Computed values

CaBiO2Cl in P21/m, (001) surface, 14.9 Å film; DFT-PBEsol; electron affinity 1.1 eV